tetragonal LiLuSe2 (No. 123) by HSE06 → calculated band-gap energy 1.02 eV
hexagonal Th3Rh2CdPb3 (No. 186) by r2SCAN → ΔE_f -0.59 eV per atom
Na2ReBr6 (R-3) by r2SCAN+rVV10 → net spin moment 0.00 μ_B/atom
Sr3Os2O9 (R-3m) by PBE → calculated band-gap energy 0.00 eV